First-principles data

## NH2/NH-terminated β-Si3N4(0001) with 6.0 NH2 nm⁻² and 6.0 NH nm⁻², Al atom (in AlCl2H5HfN3; bonded to 2 N and 2 Cl) of the adsorbed product of the step Hf-N-H* + AlCl3 → Hf-N-AlCl2* + HCl (earlier: HfCl4 binds at N-H and loses Cl as HCl, then NH3 replaces the grafted group's Cl with NH2, releasing HCl (three times)), coverage 0.67 per nm²
r2SCAN+rVV10 results
remark: the product may have lower forms
shortest bond length Al-N: 1.81 Å
longest bond length Al-N: 1.91 Å
shortest bond length Al-Cl: 2.13 Å
longest bond length Al-Cl: 2.20 Å
height above the adsorbate-free surface's top heavy atom: 2.8 Å

## bare AlN (10-10) substrate, surface Al atom (bonded to 3 N, and to Cl of the adsorbate; 0.1 Å above the adsorbate-free surface's top heavy atom) beside reacted SiMe3Cl (split into C3H9Si (on Al and N) and Cl (on Al)), coverage 1.08 per nm²
r2SCAN+rVV10 results
remark: other products may be lower
shortest bond length Al-N: 1.87 Å
longest bond length Al-N: 1.95 Å
bond length Al-Cl (to the adsorbate): 2.16 Å

## gaseous tris(dimethylamido)aluminium dimer ([Al(NMe2)3]2), Al atom (bonded to 4 N; one of 2 alike), isolated molecule
r2SCAN+rVV10 results
shortest bond length Al-N: 1.80 Å
longest bond length Al-N: 1.96 Å